DFT results

r2SCAN predicts that an As vacancy in the interfacial region between Al2O3 and the Ga-terminated GaAs(001) substrate (IF 1, upper cation-terminated (001) GaAs face against Al2O3, depth 7.6 Å in GaAs, NN: 4 Ga) (remark: one site in one model; one charge is only metastable; the same calculation in HSE06 missed its lab check) has an energy of the +3/+2 transition level relative to the valence-band edge of GaAs of -0.22 eV, an energy of the +3/+1 transition level relative to the valence-band edge of GaAs of -0.36 eV and an energy of the +2/+1 transition level relative to the valence-band edge of GaAs of -0.50 eV.

HSE06 gives V_O near the HfO2/GaAs(110) interface (interface 1 (upper GaAs(110) against HfO2) + 2.0 Å into a-HfO2, site with 3 bonded Hf) (remark: one site in one model; one charge is only metastable; the glass itself may hold the carrier; this method missed its lab check) an energy of the 0/-1 transition level relative to the valence-band edge of GaAs of 1.51 eV, a conduction band minimum of GaAs minus the (0/-1) charge transition level of -0.26 eV, a defect level (0/-1) above EV of a-HfO2 of 4.97 eV and an Ec − E(0/-1), amorphous HfO2 of 0.59 eV.

r2SCAN gives an As vacancy near the pseudomorphic In0.5Ga0.5P/GaAs(001) interface (GaAs side of interface 1, depth 7.7 Å, 4 Ga first neighbours) (remark: one site in one model; one charge is only metastable; the same calculation in HSE06 missed its lab check) an energy of the +3/+2 transition level relative to the valence-band edge of GaAs of -0.16 eV, an energy of the +3/+1 transition level relative to the valence-band edge of GaAs of -0.29 eV and an energy of the +2/+1 transition level relative to the valence-band edge of GaAs of -0.41 eV.